DFT results

[r2SCAN+rVV10] Q³ α-cristobalite SiO2(101) surface (4.9 SiOH nm⁻²), band of the bend of OH bonded to Hf and Si (one mode per cell) at the reacting site after the step Hf-O-H* + Ti(OMe)4 → Hf-O-Ti(OMe)3* + MeOH (earlier: HfCl4 binds at O-H and loses Cl as HCl, then H2O replaces the grafted group's Cl with OH, releasing HCl (three times)), A_cell = 1.6 nm² (remark: the product may have lower forms): band composition (share of the assigned motion) = 65 %